Simulation summary

compound	space group	theory	elastic shear modulus [GPa]	E-modulus [GPa]
AgMn₄O₈	P2/m	r²SCAN	57	151